Simulation summary

crystal & symmetry & system & method & remark & Debye temperature (elastic) [K] \\
\hline
Pb₂LiNaCl₆ & R3 & lattice parameters set to NaLiSn₂Cl₆ values & PBEsol & - & 155.4 \\
PtRhV₂ & P4/mmm & - & PBEsol & - & 457.3 \\
BiPd₂Te & P6̄m2 & - & PBEsol & - & 190.6 \\
Ru₆AgPt & P2/m & - & r²SCAN & - & 450.4 \\
Al₃CuP₂S₂ & P4̄m2 & - & PBEsol & - & 454.6 \\
TaCoRu & P63/mmc & - & HSE06 & - & 429.3 \\
CaCu2Ga & R-3m & on the lattice of CaCu2Al & r²SCAN & - & 307.4 \\
CuFeBr2I2 & P1 & - & r²SCAN & - & 123.5 \\
PdY & Pm3̄m & - & PET-MAD-S 1.6 (machine-learned potential) & - & 231.7 \\
SnSiGe2 & Pmm2 & - & PBEsol & - & 322.6 \\
GaAlNiY & Cmc2₁ & - & r²SCAN & - & 407.7 \\
AlNi₅Mn & P4/mmm & - & SevenNet-l3i5 (machine-learned potential) & not the ground state & 410.2 \\
Ga₂TiZn & P4/mmm & - & HSE06 & - & 438.9 \\
InPS₂Se₂ & P1 & - & r²SCAN & - & 198.3 \\
TaRh5 & Cmmm & - & r²SCAN & - & 456.6 \\
Ba₄SiGe₃ & Cm & - & PBEsol & - & 199.0 \\
HgCd₂MgS₄ & P3m1 & - & r²SCAN & - & 216.0 \\
SnLi₇ & P1̄ & lattice parameters set to Li₇Al values & PBEsol & - & 293.3 \\
PbLi₂MgS₄ & I4̄2m & - & PBEsol+D3(BJ) & - & 234.3 \\
GaNb₂ & I4/mmm & - & PBEsol & - & 375.6 \\
LuI₃O₉ & P2₁/c & lattice parameters set to EuI₃O₉ values & PBEsol & - & 280.2 \\
Nb₂MgS₄ & Imm2 & under 4 GPa pressure & SG4 & - & 349.9 \\
PbRb₂Se₂O₈ & R3̄m & - & PBEsol & - & 239.9 \\
ZnPtY₂ & P4/mmm & lattice parameters set to Y₂NiZn values & r²SCAN & - & 275.1 \\